Computed values

Calculations on the reaction O-SiMe2(NMe2)* + NH2 → O-SiMe(NMe2)(CH2)* + NH3 (hydrogen abstraction by a radical; following O-H* + SiMe2(NMe2)2 → O-SiMe2(NMe2)* + HNMe2; the grafted Si is bonded to one O of the surface) on alpha-cristobalite SiO2 (101) surface, single silanol coverage 4.9 /nm² (1.63 nm² cell) with transition-state theory on ωB97M-V//r2SCAN+rVV10 with a CCSD(T) cluster correction (remark: not checked against measurements; depends on whether the radical takes a hydrogen bond) yield a log10 r (r in s⁻¹ per free site), from the gas phase at 1 Torr and 100 °C of -2.0, a log10 r (r in s⁻¹ per free site), from the gas phase at 1 Torr and 200 °C of -0.9, a log10 r (r in s⁻¹ per free site), from the gas phase at 1 Torr and 300 °C of -0.1, a log10 r (r in s⁻¹ per free site), from the gas phase at 1 Torr and 400 °C of 0.5, a log10 k_ads→TS (k in s⁻¹) at 100 °C of 4.9 and a log10 k_ads→TS (k in s⁻¹) at 200 °C of 6.4.